DFT results

At the DFT (r2SCAN) level, SrRh2Cu (R3m) shows a volume of 21 Å³/atom.
At the DFT (r2SCAN) level, La2Pt3Ga6 (P-62m) shows a reflectance (450 nm) of 44 %, a reflectance (550 nm) of 47 %, a reflectance (633 nm) of 62 % and a reflectance (650 nm) of 64 %.